Computed values

Formula  Symmetry  Case  Theory  WF [eV]
trigonal Ni2In3(0001) surface  P-3m1, No. 164  10.5-Å-thick slab  DFT-LDA  4.38
orthorhombic TaWMo(1 0 0) surface  Fmm2, No. 42  6.3-Å-thick slab  DFT (PBE)  3.33